First-principles data

Formula; Symmetry; Case; Functional; Cell parameter a [Å]; Unit-cell edge length b [Å]; Unit-cell parameter c [Å]; D_calc [g/cm3]; Mean distance to the closest neighbouring atom [Å]; Shortest Sc–neighbor distance in the first coordination shell [Å]
ScBAs2; Cm; +3% biaxial strain in the (001) plane; DFT (PBE); 15.88; 3.550; 8.127; 4.671; 2.256; 2.563